GGA-PBE gives BiNaF6 (space group No. 148) a bulk modulus B of 5 GPa.

r2SCAN+U gives FeCrB2O6 (space group No. 148) a bulk modulus B of 205 GPa.

r²SCAN predicts that Al2Zn2Ca (space group No. 139) has a bulk modulus B of 69 GPa.

r²SCAN gives Ga4Ir2Li (space group No. 123) a bulk modulus B of 147 GPa.

r²SCAN gives WTiB2 (space group No. 109) a bulk modulus B of 295 GPa.

r²SCAN gives CeOs4B4 (space group P42/n) a bulk modulus B of 272 GPa.

GGA-PBE predicts that CrNbN2 (space group P-6m2) (no spin) has a bulk modulus B of 314 GPa.

GGA-PBE predicts that WYB2 (space group No. 62) has a bulk modulus B of 189 GPa.

r2SCAN+rVV10 predicts that CrCsF4 (space group No. 189) has a bulk modulus B of 40 GPa.

GGA-PBE predicts that PtZr (space group No. 63) has a bulk modulus B of 166 GPa.

r²SCAN predicts that ReCrLa2N6 (space group No. 225) (treated as non-magnetic) has a bulk modulus B of 249 GPa.

r2SCAN+rVV10 predicts that Ga3ZnPdGd (space group No. 63) has a bulk modulus B of 97 GPa.